* K2In2S3Te (C2, #5): GGA-PBEsol mean distance d_avg of the 4 nearest atoms from the K site 3.211 Å
* K2Al2S3Te (C2, #5): HSE mean distance d_avg of the 4 nearest atoms from the K site 3.245 Å